Compound  Space group  measured  Theory  Remark  Result
Fe$_3$MoO$_6$  No. 2  -  r²SCAN+U  -  energy of formation -1.71 eV per atom
Mn2Ni4GaAl  P4/mmm  -  r²SCAN  -  net moment 1.20 μB per atom
BaCo$_4$LaP$_4$  No. 123  -  r²SCAN  the magnetic order is undecided  net moment 0.00 μB per atom
F$_8$Fe$_5$H$_2$O$_2$  No. 8  -  r²SCAN+U  the magnetic order is undecided  net moment 0.00 μB per atom
F$_6$HgMg$_2$  No. 162  -  HSE  -  volume 12.9 Å³ per atom
CdLi$_2$S$_4$Sn  No. 82  CdLi2S4Sn (orthorhombic, Pmn21): band gap 3.26 eV  HSEsol  -  computed band gap 3.20 eV
C$_2$Cl$_7$La$_6$  No. 12  -  r²SCAN+rVV10  -  volume 27.0 Å³ per atom
NH4SnI3  R3m  -  HSE  -  computed band gap 0.98 eV